Computed values

Task: estimate the r2SCAN's bands fitted to HSE06's (with spin-orbit coupling) result for orthorhombic Ca3CdO4 (space group Cmmm, #65).
Answer: SOC-included HSE06 gap of the input bands 4.25 eV

Q: What does DFT-r2SCAN give for orthorhombic Ba3O5Rh (space group Immm, #71)?
A: The ρ_calc is 6.62 g/cc, the energy relative to competing phases is 24 meV atom⁻¹, the cohesive energy is 5.14 eV per atom and the N(EF) is 0.26 per eV per atom.

Measurements on CaGe2O5 (phase not stated) find a density of 4.86 g/cm³.
Task: estimate the r2SCANh result for monoclinic CaGe2O5.
Answer: calculated minimum direct band gap 4.52 eV, bandgap calculated with spin–orbit coupling (SOC) 4.50 eV, ρ_calc 4.87 g/cc and energy relative to competing phases -10 meV atom⁻¹

Q: What does DFT-r2SCAN give for the tetragonal FeGeMg (001) surface (space group P4/nmm, #129)?
A: The E_vac − EF is 3.82 eV.

Task: estimate the r2SCAN+rVV10 result for the (132) surface of RbCuBr2 (space group Cmcm).
Answer: surface formation energy 0.23 J/m²

Task: estimate the DFT-r2SCAN result for the zircon-type LuO4V (100) surface.
Answer: VBM depth below vacuum 7.68 eV

Task: estimate the r2SCAN+rVV10 result for monoclinic I6TeTl2 (space group P2_1/c, #14).
Answer: ρ_calc 5.98 g/cc, energy relative to competing phases -31 meV atom⁻¹ and cohesive energy 2.20 eV per atom

Q: What does r2SCAN+rVV10 give for the rhombohedral TiW7 (01-15) surface (space group R-3m, #166)?
A: The E_vac − EF is 4.44 eV.

Task: estimate the DFT-r2SCAN result for GaNbO4 (space group C2/m).
Answer: absolute ratio of negative- to positive-Grüneisen mode contributions to thermal expansion at 300 K, calculated with r²SCAN 17 %, αV/3 at 300 K (r2SCAN, full QHA) 4.0 ppm/°C and thermal pressure slope ΔPth/ΔT from 300 to 1000 K (r2SCAN) 2.83 MPa/K

Task: estimate the r2SCAN+rVV10 result for monoclinic CHf3S3 (space group P2_1/m, #11).
Answer: G-modulus 78 GPa and Young's modulus of elasticity 188 GPa

Task: estimate the DFT-r2SCAN result for Pt2Ge3 (space group P-4c2).
Answer: ρ_calc 11.65 g/cc, energy relative to competing phases 337 meV atom⁻¹, cohesive energy 4.67 eV per atom and N(EF) 0.44 per eV per atom

Q: What does DFT-r2SCAN give for the (100) surface of IrSbTe (space group P213)?
A: The VBM depth below vacuum is 4.98 eV.